DFT results

| crystal | case | method | remark | result |
|---|---|---|---|---|
| bare hexagonal La2O3(0001) | ordered monolayer of the carboxylic acid C9H18O2 (R-COOH → RCOO* + H*, R = octyl, H* on a surface anion), surface density 2.99 molecules per nm², 2 in each cell | optB88-vdW on rev-vdW-DF2 geometries | not checked against measurements; includes a rearrangement of the surface | grafting energy per molecule from the vapour onto the ungrafted surface (favourable when negative) -2.76 eV |
| gas-phase ligand exchange NiCp2 + Al(CH3)3 → Ni(CH3)Cp + Al(CH3)2Cp | - | ωB97X-D3(BJ) | - | S(products) − S(reactants) at 298 K and 1 bar 34.5 J/(mol K) |
| surface reaction Ir(CH2CHCH2)3_ads → Ir(CH2CHCH2)2(CH2CHCH)_ads + H_ads on Ir(111) with 5.6 × 10¹⁴ cm⁻² of preadsorbed NH | surface cell area 1.61 nm² | harmonic transition-state theory on RPBE//rev-vdW-DF2 | the layer has a lower arrangement that the search missed; the search may have missed a lower arrangement of the layer; may be too fast, as any rise to the separated fragments isn't counted; the reactant is unbound in this method, so this means little | log10 of the forward rate constant in s⁻¹ at 200 °C 0.8; log10 of the forward rate constant in s⁻¹ at 300 °C 2.9; log10 of the forward rate constant in s⁻¹ at 400 °C 4.4 |
| amorphous gallium zinc oxide with an atomic Ga:Zn ratio of 2:1 | O atom (of a hydroxyl; neighbours Ga at 1.89 Å (which has 5 O); H at 0.963 Å; 0.96 Å from the defect) at interstitial H (charge -1; as a hydroxyl; nearest metals Ga at 2.4 Å, Zn at 2.7 Å, Ga at 2.8 Å, Ga at 3.0 Å and Ga at 3.0 Å) | r²SCAN ΔSCF | a learned potential made the glass; metals trap two of the electrons; without the cell's charged background, about 0.2 eV higher per unit of positive charge | O 1s XPS binding energy shift vs. the mean over O atoms in the defect-free film 0.22 eV |